Simulation summary

At the r2SCAN + spin-orbit coupling level, negative charge carriers (e⁻) in AgSn2TeS3 (R-3m) (remark: The undoped crystal's own electrons and holes change the coefficient by 10 μV/K or more up to 10¹⁹ per cm³ at 300 K, up to 10²⁰ at 600 K and up to 10²⁰ at 900 K, and the second set's often at heavier doping and lower temperature too. Those values hang on the gap, and on giving electrons and holes the same relaxation time. r2SCAN usually makes a gap too narrow. HSE06 gives these bands a gap of 0.49 eV) shows a 900 K Seebeck coefficient when doped to 1e+18 carriers per cubic centimeter of -53 uV/K, a 900 K Seebeck coefficient when doped to 1e+19 carriers per cubic centimeter of -60 uV/K, a 900 K Seebeck coefficient when doped to 1e+20 carriers per cubic centimeter of -115 uV/K and a 900 K Seebeck coefficient when doped to 1e+21 carriers per cubic centimeter of -109 uV/K.